- Sr3MgSb2O9 (P-3m1): r²SCAN bulk over shear modulus 1.51, longitudinal sound speed 6.82 km/s, transverse sound speed 4.04 km/s, mean sound speed 4.48 km/s, Debye temperature 571 K, minimum lattice thermal conductivity 1.5 W/(m K)